Calculations on gaseous ZnMe(OH) (name: hydroxo(methyl)zinc) with ωB97M-V//ωB97X-D3(BJ) (remark: not checked against measurements) yield a vertical ionization energy of 10.70 eV and an adiabatic ionization energy of 10.14 eV.
With HSE06 on r2SCAN geometries, we obtain for the shifted antiphase boundary on (110) in AlN [F-43m, #216] (after in-plane rigid-body translation from the ideal configuration) (remark: not checked against measurements) a fault energy of 1113 mJ/m².